Calculated properties

formula; space group; system; method; remark; result; lab value
scandium hafnium nitride (Sc2Hf3N4); No. 12; (010) surface plane; r²SCAN; -; surface energy per unit area 1.56 J m⁻²; -
Hg2MoO3(SeO3); Pbcm; -; r²SCAN; -; bulk modulus 51 GPa; -
Mo3Zn3N; Fd-3m; interstitial Al; r²SCAN; with one Zn atom pushed out of its site; "insertion voltage for a single Al atom -1.26 V; partial atomic volume of a single added Al atom 19.2 Å^3"; -
potassium copper telluride (KCuTe2); No. 14; -; r²SCAN; -; E_f -0.53 eV atom⁻¹; -
KSmSe2; R-3m; (10-14) surface; DD-RSH-CAM, as a correction to r²SCAN+rVV10; 4f levels left out; "ionization energy (IE) calculated with the DD-RSH-CAM hybrid functional 5.59 eV; electron affinity (EA) from the DD-RSH-CAM hybrid functional 2.38 eV"; -
tantalum rhodium phosphide (TaRhP); No. 62; (112) surface plane; r²SCAN; -; surface energy per unit area 1.71 J m⁻²; -
titanium vanadium oxide (TiV2O4); No. 65; -; r²SCAN+rVV10; -; E_f -2.77 eV atom⁻¹; -
Y4Ir2Pb5; P2/m; -; r²SCAN; -; mean atomic volume 25.9 A^3/atom; -
CaAl2Si6O16; P1; -; r²SCAN; -; E_f -3.12 eV atom⁻¹; CaAl2Si6O16 (phase not stated): formation enthalpy = -1828 kcal/mol (298 K)
HfCu6Si2; P4/mmm; -; r²SCAN; -; bulk modulus 160 GPa; -
Gd2ICl5; No. 6; -; HSE; -; computed electronic band gap 3.53 eV; -
Th-Ga compound ThGa2; No. 191; -; r²SCAN; -; "shear modulus G 68 GPa; elastic modulus (E) 166 GPa"; -
Al16SnSi7Se8; No. 82; -; r²SCANh; -; magnetic moment per atom 0.00 μB per atom; -
gadolinium yttrium gallium oxide (Gd7YGa8O24); No. 8; -; r²SCAN; -; "ρ_calc 7.91 g cm⁻³; energy above the convex hull of competing phases 26 meV atom⁻¹; cohesive energy (E_coh) 6.02 eV atom⁻¹"; -
Ni3(BO3)2; Pnnm; -; HSE; -; computed electronic band gap 4.91 eV; -
tungsten chromium silicide (WCr11Si24); No. 22; -; r²SCANh; -; "ρ_calc 5.68 g cm⁻³; energy above the convex hull of competing phases 45 meV atom⁻¹"; -